First-principles data

Calculations on AgAu2Sn [P-6m2, #187] (+0.8% isotropic strain within the (0001) plane) with BLYP yield a calculated bandgap of 0.0 eV.

Calculations on AlGaMgO4 [R3m] with r²SCAN yield a hole effective mass mh* harmonically averaged over directions of 1.138 m_e.

Calculations on AsNi2O10P2 [P21/m, #11] with PBE+U yield a maximum local spin moment of 1.840 μ_B.

Calculations on Al3Cu [P4/mmm, #123] with GGA-PBEsol yield a density of states within about 0.2 eV of the Fermi energy of 0.296 states/eV per atom and a mean magnitude of the group velocity on the Fermi surface of 11.09 10⁵ m/s.

Calculations on RhTe2 [P-3m1] (on the lattice of NiTe2) with vdW-DF2 yield a density of states within about 0.2 eV of the Fermi energy of 0.674 states/eV per atom and a mean magnitude of the group velocity on the Fermi surface of 4.998 10⁵ m/s.

Calculations on AuO2 [Fm-3m, #225] with r²SCAN yield an atomic volume of 11 Å³ per atom.

With GGA-PBE, we obtain for Ta3AlC2 [P63/mmc] a density of states within about 0.4 eV of the Fermi energy of 0.192 states/eV per atom.

With GGA-PBEsol, we obtain for CoNbPb [F-43m, #216] (+3% isotropic strain within the (110) plane) a strain energy per atom of 21.59 meV per atom and an avg. in-plane stress (+ = tension) of 6.320 GPa.